Calculations on a Zn atom (bonded to 4 O at 1.91 to 1.97 Å) in amorphous InGaZnO4 of low density (5.53 g/cm³) (defect-free, quenched sample 1) with LAK on r2SCAN geometries (remark: such values missed their lab check; a learned potential made the glass) yield a quadrupole coupling C_Q of ⁶⁷Zn of 43.6 MHz.